| Formula | Symmetry | Theory | Remark | Frequency of the lowest Γ-point optical mode (negative values denote imaginary frequencies) [1/cm] |
|---|---|---|---|---|
| MoPdTe₄ | P2₁/c | HSE06 | - | 65.10 |
| F₆Li₂NaW | R-3 | SevenNet-l3i5 (machine-learned potential) | - | 88.94 |
| Al₂CZn | R-3m | GGA-PBEsol | - | 28.32 |
| FrKLuAgCl6 | F-43m | PET-MAD-S 1.6 (machine-learned potential) | - | -38.08 |
| Fe2CuAlC | P4/mmm | r²SCAN | doubtful | 113.5 |
| Al₈Pd₃Pt₃ | P2/m | PET-OMat-S (machine-learned potential) | - | -41.54 |
| BeCd₂SSe₂ | Imm2 | r²SCAN | - | 38.49 |
| In₃Ti₅ | Cmmm | GGA-PBEsol | - | 83.68 |
| W6Ru7 | R-3m | r²SCAN | - | -87.25 |
| Mg₃Pb₂S₆Sn | P3m1 | GGA-PBEsol | - | 41.25 |
| AuCs₄O₂RbTe | P4/mmm | SevenNet-0 (machine-learned potential) | - | 26.25 |
| C6H8FNS2 | P41 | rVV10 | - | 37.95 |
| Hg₂S₄Si | I-42m | vdW-DF2 | - | 30.96 |
| cubic titanium trialuminide | - | GGA-PBEsol | - | 262.7 |
| BaO₈PbSc₄ | Pm | SevenNet-l3i5 (machine-learned potential) | - | 49.14 |
| Li₂MgSnTe₄ | I-4 | PET-OMat-S (machine-learned potential) | - | 40.86 |